Simulation summary

A primary Ga recoil in gallium mononitride (GaN) [P63mc, #186] (wurtzite, coordinated by 4 N, 192-atom supercell at 0 K, recoil direction about 3° from [10-10] and 59° from the direction to a bonded neighbor, impact parameter 0.6 Å with the N atom 3.7 Å ahead, single trajectory at a recoil energy of 51.4 eV) was studied in r²SCAN molecular dynamics, where its number of surviving Ga vacancies equals 1, its number of surviving N vacancies equals 0.00, its final N_int + N_off-site + N_antisite equals 3, its like-atom replacement count equals 0.00 and its final displacement of the primary knock-on atom equals 4.0 Å.